First-principles data

1. Mn4Pd (I4/m): r2SCAN largest atomic moment 3.92 μB, magnetisation 0.00 T, size of the spin polarisation at Fermi level 0.00 %, lead of parallel spins over the best other order -263 meV per magnetic atom
2. szmikite (MnSO<sub>4</sub>·H<sub>2</sub>O): r2SCAN+U largest atomic moment 4.25 μB, magnetisation 0.00 T, lead of parallel spins over the best other order -6 meV per magnetic atom
3. iron scandium oxide Fe<sub>3</sub>Sc<sub>5</sub>O<sub>12</sub> (No. 157): r2SCAN largest atomic moment 3.70 μB, magnetisation 0.00 T, lead of parallel spins over the best other order -253 meV per magnetic atom
4. CuNbCO5 (P21/c): r2SCAN+rVV10 largest atomic moment 0.67 μB, magnetisation 0.00 T, lead of parallel spins over the best other order -29.8 meV per magnetic atom
5. iron rhenium fluoride FeReF<sub>7</sub> (No. 15): r2SCAN+U+rVV10 largest atomic moment 3.54 μB, magnetisation 0.00 T, lead of parallel spins over the best other order -39 meV per magnetic atom
6. BiCrGeO<sub>5</sub> (No. 15): r2SCAN+U+rVV10 largest atomic moment 2.34 μB, magnetisation 0.00 T, lead of parallel spins over the best other order -9 meV per magnetic atom
7. chromium sulfide Cr<sub>4</sub>S<sub>5</sub> (No. 36): r2SCAN largest atomic moment 3.41 μB, magnetisation 1.08 T, size of the spin polarisation at Fermi level 98 %, lead of parallel spins over the best other order 19 meV per magnetic atom
8. Sr<sub>3</sub>La<sub>3</sub>Al<sub>3</sub>Ti<sub>2</sub>ReO<sub>18</sub> (No. 1): HSE06 largest atomic moment 1.29 μB, magnetisation 0.00 T, lead of parallel spins over the best other order -63 meV per magnetic atom
9. cobalt carbide CoC (No. 164): r2SCAN+rVV10 (remark: the magnetic order is undecided) largest atomic moment 1.96 μB, magnetisation 1.14 T, size of the spin polarisation at Fermi level 54 %, lead of parallel spins over the best other order 0.0 meV per magnetic atom
10. Ni<sub>6</sub>Ir intermetallic (No. 12): r2SCAN largest atomic moment 0.88 μB, magnetisation 0.79 T, size of the spin polarisation at Fermi level 63 %, lead of parallel spins over the best other order 21 meV per magnetic atom
11. lanthanum manganese cobalt silicide LaMnCoSi<sub>2</sub> (No. 129): r2SCAN (remark: the magnetic order is undecided) largest atomic moment 3.60 μB, magnetisation 0.08 T, size of the spin polarisation at Fermi level 12 %, lead of parallel spins over the best other order -106 meV per magnetic atom
12. Ru2Cu3 (Immm): r2SCAN (remark: the magnetic order is undecided) largest atomic moment 0.90 μB, magnetisation 0.39 T, size of the spin polarisation at Fermi level 8 %, lead of parallel spins over the best other order 2 meV per magnetic atom
13. iron scandium oxide FeSc<sub>3</sub>O<sub>6</sub> (No. 206): HSE06 largest atomic moment 4.09 μB, magnetisation 0.00 T, lead of parallel spins over the best other order -3 meV per magnetic atom
14. chromium bismuth arsenide CrBi<sub>3</sub>As (No. 2): r2SCAN+rVV10 largest atomic moment 3.11 μB, magnetisation 0.10 T, size of the spin polarisation at Fermi level 40 %, lead of parallel spins over the best other order -37 meV per magnetic atom
15. bismuth nickel hafnium oxide Bi<sub>2</sub>NiHfO<sub>6</sub> (No. 14): r2SCAN+U+rVV10 largest atomic moment 1.66 μB, magnetisation 0.00 T, lead of parallel spins over the best other order -61 meV per magnetic atom
16. CaIrO<sub>3</sub>F (No. 29): r2SCAN largest atomic moment 0.57 μB, magnetisation 0.00 T, lead of parallel spins over the best other order -89 meV per magnetic atom